Computed values

Task: estimate the DFT-PBE result for InAlO3 (Imma, orthorhombic) (+1% biaxial strain parallel to (010)).
Answer: strain energy E_s 2.378 meV/atom and mean in-plane stress σ_∥ (positive = tensile) 3.937 GPa